* rhombohedral Rb₄CdBr₆ [No. 167], (112̄0)-oriented surface, terminated by 2 Rb, with 2 Br beneath, from the bulk band edges: r2SCAN+rVV10 EA 2.03 eV
* BiRhS [P213], Cl on S's site: r2SCAN with HSE06 band edges (remark: further charges may be stable) ε(+1/0) − Ev 0.93 eV, Ec − ε(+1/0) 0.01 eV
* monoclinic zirconium dioxide, Ga_Zr–Al_Zr complex: hybrid DFT (HSE06) (remark: the host may rearrange around Al_Zr–Ga_Zr(+2); shallow levels aren't counted) q_max (most positive stable charge) 2 e
* tetradymite (Bi₂Te₂S) [No. 166], point defect V_Bi, in the growth limit that most favours this defect: r2SCAN+rVV10 with HSE06 band edges formation energy with the Fermi level at midgap 1.27 eV